Computed values

Within r²SCAN, P on S's site next to interstitial H in 2H-MoS2 (P63/mmc) (2H polytype, at the measured lattice, charge 0, C3v symmetry, atom: the defect's P, with 1 H and 3 Mo as neighbours) is found to have an on-site force constant (stiffest axis, with all other atoms held) of 38.4 eV/Å², an on-site force constant (middle axis, with all other atoms held) of 15.3 eV/Å² and an on-site force constant (softest axis, with all other atoms held) of 15.1 eV/Å². An In atom (bonded to 6 O; 3.48 Å from the defect) at an O vacancy (charge 0; the missing O was bonded to 2 In and 1 Ga; nearest metals Ga at 1.6 Å, In at 1.7 Å, In at 2.5 Å, In at 3.5 Å and In at 3.5 Å) in amorphous InGaZnO<sub>4</sub> quenched at 270 K/ps was studied in LAK on r2SCAN geometries (remark: such values missed their lab check, which had only other elements; a learned potential made the glass), where its quadrupole coupling C_Q of ¹¹⁵In equals -205 MHz.